According to PET-OMat-S (machine-learned potential), a neutral missing Ta atom in TaPd (space group P4/mmm, No. 123) (32-atom cell, Ta-rich) has a defect formation energy of 2.0 eV.
According to DFT (r2SCAN), AgInHfS3(010) (space group Cmcm, No. 63) (15.0 Å film) has an electron affinity of 4.5 eV.
According to DFT (r2SCAN), a freestanding sheet of Nb2Sn3S10 (space group C2/m, No. 12) (1 layer) has an ionization potential of 5.8 eV.
At the HISS level, GeS2 (space group I-42d, No. 122) shows a calculated widest gap near the Fermi level of 4.301 eV and a calculated gap between filled and empty levels of 4.301 eV. As measured, GeS2 (amorphous) has an optical gap of 3.2 eV (298 K, approximate).
At the mBEEF level, ScZrSe3 (space group P-6c2) shows a volume of 25 Å³ per atom.
According to DFT (r2SCAN), a neutral missing In atom (site 6 of 8) in In8P4As3Sb (space group Cm, No. 8) (32-atom cell, from the pure elements) (remark: doubtful) has a defect formation energy of 3.9 eV.
According to DFT (PBEsol), ScSe (space group P63/mmc) has a density of states within about 0.4 eV of the Fermi level of 0.474 states/eV per atom.
According to mBEEF, CaZnAsH (space group R-3m, No. 166) has a mean electron mass of 0.46 electron masses.